DFT results

## EtSH adsorbed on amorphous SiO2 with 4.1 OH per nm², molecular adsorption, coverage 0.69 nm⁻²
RPBE-D3//r2SCAN+rVV10 results
remark: the same calculation in r2SCAN+rVV10 missed its lab check; one small patch, and a learned potential made the glass; the surface is metastable, as it has a lower form
adsorption energy (negative if bound): -0.74 eV

## clean monoclinic HfO2(-111), ordered monolayer of the phosphonic acid C6H7O3P (R-PO(OH)2 → RPO3H* + H*, R = phenyl, H* on a surface anion), packing density 4.58 molecules/nm², 2 per supercell
r2SCAN+rVV10 on rev-vdW-DF2 geometries results
remark: this kind of calculation missed its lab check; such changes were mostly too negative; a proton has passed between the heads, so the equation gives their average form
change in work function on coating (the step in the vacuum level, with no band bending): -1.54 eV

## InGaZnO4 (amorphous), Ga atom (bonded to 4 O; 3.70 Å from the defect) at interstitial H (charge +1; as a hydroxyl; nearest metals In at 2.4 Å, In at 2.6 Å, Ga at 2.9 Å, In at 3.0 Å and Ga at 3.1 Å)
HSE06 on r2SCAN geometries results
remark: such values missed their lab check; a learned potential made the glass
quadrupole coupling C_Q of ⁷¹Ga: -12.5 MHz

## β-N4Si3, Bi replacing Si, total magnetic moment 0 μB for q = +1 and 1 μB for q = 0
HISS results
remark: one charge is never the lowest (negative U); such barriers missed their lab check, and real ones can be far lower
classical capture barrier from the configuration-coordinate curves (electron capture at charge +1): 2.36 eV
Marcus capture barrier (electron capture at charge +1): 2.12 eV
classical capture barrier from the configuration-coordinate curves (hole capture at charge 0): 0.98 eV
Marcus capture barrier (hole capture at charge 0): 0.78 eV

## the reaction RhCl2* → RhCl* + Cl* on Rh(111)
harmonic transition-state theory on RPBE//rev-vdW-DF2 results
log10 of the forward rate constant in s⁻¹ (200 °C): 9.5
log10 of the forward rate constant in s⁻¹ (300 °C): 10.1
log10 of the forward rate constant in s⁻¹ (400 °C): 10.5
log10 of the backward rate constant in s⁻¹ (300 °C, per site at unit coverages): 11.7

## Si(100)-(2×1), with one OH and one H on each dimer, and every OH on the same side of the row, Al atom (bonded to 2 C and Cl, and to O of the surface) of intact adsorbed AlMe2Cl, coverage 0.85 per nm²
r2SCAN ΔSCF on r2SCAN+rVV10 geometries results
remark: not checked against measurements
core-level Al 2p3/2 binding-energy shift (relative to Al bonded to 2 C and Cl in gaseous AlMe2Cl): -2.61 eV
initial-state part of the Al 2p3/2 shift (relative to Al bonded to 2 C and Cl in gaseous AlMe2Cl): -1.14 eV
final-state (screening) part of the Al 2p3/2 shift (relative to Al bonded to 2 C and Cl in gaseous AlMe2Cl): -1.47 eV

## gaseous SH(OMe), name: hydrido(methoxo)sulfur
ωB97M-V//ωB97X-D3(BJ) results
change in the cation's energy on relaxing from the neutral's geometry: -0.76 eV

## gaseous MoO2Cl2(OH2), name: aquadichlorodioxomolybdenum
ωB97M-V without VV10//ωB97X-D3(BJ) results
remark: not checked against measurements
mean static electronic polarizability: 12.0 Å³

## SiMe3(OMe) adsorbed on bare NiSi(010), in the setting Pnma, whose b is the shortest axis, molecular adsorption, coverage 0.89 nm⁻²
vdW-DF2 results
remark: not checked against measurements; the thin slab distorts; the surface is metastable, as it has a lower form
adsorption energy (negative if bound): -0.47 eV

## shorted metal-ferroelectric-metal structure of Pca2_1 Hf0.5Zr0.5O2(001) with Rh(111) as top and bottom electrodes, film thickness 8 cation planes, ordered cation arrangement, misfit strain taken up by fcc Rh, sharp interfaces, no domain walls, P measured from cubic fluorite and directed away from the interface at plane 1
r2SCAN+rVV10 results
remark: not checked against measurements; the electrode is strained by up to 5.4%
density of states at the Fermi level in cation plane 1: 0.044 per eV per cation
density of states at the Fermi level in cation plane 2: 0.0027 per eV per cation
density of states at the Fermi level in cation plane 3: 0.00020 per eV per cation
density of states at the Fermi level in cation plane 4: 1.4e-05 per eV per cation
density of states at the Fermi level in cation plane 5: 3.4e-05 per eV per cation
density of states at the Fermi level in cation plane 6: 0.00045 per eV per cation

## the gas-phase dissociative ionization e⁻ + ScH2(OH) → ScH2⁺ + OH + 2 e⁻
r2SCAN-D4//ωB97X-D3(BJ) results
remark: not checked against measurements; a ground state's spin is unsure
thermochemical threshold energy at 0 K: 12.22 eV

## isolated system of one neutral copper atom and one neutral palladium atom, lowest state found, E(AB) − E(A) − E(B)
scalar-relativistic PBE0 results
remark: not checked against measurements
interaction energy (0.3 Å apart): 8411.3 eV
interaction energy (0.35 Å apart): 5649.0 eV
interaction energy (0.4 Å apart): 3914.7 eV
interaction energy (0.45 Å apart): 2813.7 eV
interaction energy (0.5 Å apart): 2050.6 eV
interaction energy (0.6 Å apart): 1066.2 eV

## Ru(10-11): C2H2* → 2 CH*
harmonic transition-state theory on RPBE//rev-vdW-DF2 results
log10 of the forward rate constant in s⁻¹ (200 °C): 9.0
log10 of the forward rate constant in s⁻¹ (300 °C): 9.7
log10 of the forward rate constant in s⁻¹ (400 °C): 10.2
log10 of the backward rate constant in s⁻¹ (300 °C, per site at unit coverages): -0.6
log10 of the reaction probability per collision from the gas (300 °C): 0.0

## gaseous Ru(N2), name: (dinitrogen)ruthenium
ωB97M-V//ωB97X-D3(BJ) results
remark: not checked against measurements; unsure, as CCSD(T) disagrees; spin-contaminated
vertical electron affinity: 0.67 eV
adiabatic electron affinity: 0.69 eV
anion vertical detachment energy: 0.78 eV

## surface-hydroxylated alpha-Al2O3(0001) with bridged OH groups at an areal density of 15.3 nm⁻², ordered monolayer of the aminosilane C10H17NSi (O-H* + R-SiMe2(NMe2) → O-SiMe2R* + HNMe2, R = phenyl), packing density 2.56 molecules/nm², 2 per supercell
r2SCAN+rVV10 on rev-vdW-DF2 geometries results
remark: not checked against measurements
reaction energy per molecule (from the uncoated surface and the gas, negative if favourable): -0.44 eV

## zinc-blende AlP in F-43m, interstitial Ru
DD-RSH-CAM results
distance from the Ru atom to its nearest neighbour, Al (charge +2): 2.53 Å
distance from the Ru atom to its nearest neighbour, Al (charge +1): 2.49 Å
distance from the Ru atom to its nearest neighbour, Al (charge 0): 2.46 Å

## PtSi in Pnma, P interstitial
RPBE results
remark: not checked against measurements; the crystal distorts easily, so it may depend on the cell
formation energy relative to that of P's most stable site (extreme Pt-rich limit, where a native defect costs no energy): 2.81 eV
formation energy relative to that of P's most stable site (extreme Si-rich limit, where a native defect costs no energy): 2.29 eV
formation energy relative to that of P's most stable site (chemical potentials midway between their two extremes): 2.52 eV

## NiAl(110) with a terrace Cl coverage of 1.1 nm⁻², etch step *Ni + *Cl → NiCl(g) (the Ni is an adatom, and takes Cl from the terrace), cell area 0.92 nm²
r2SCAN+rVV10 results
remark: another form of the site takes a further ligand with no barrier; the open-shell product is less sure
zero-point correction to the reaction energy (to the separated products): -0.04 eV

## zinc-blende AsGa, Sb replacing Ga, uncharged
r2SCAN + T-matrix results
remark: not checked against measurements; rough, as its electronic state depends on the k-points
resonant phonon-scattering frequency: 0.87 THz

## the aqueous reaction HF + Si(SiH3)3(SiH2OH) → SiH2F(OH) + SiH(SiH3)3, undissociated molecules at 1 mol/L in pure water, no explicit solvent
DLPNO-CCSD(T)/CBS//B3LYP-D4 plus ωB97M-V/SMD solvation results
remark: checked against only a few measurements; the continuum hydrates HF too weakly
Gibbs energy of reaction at 25 °C: -133.6 kJ/mol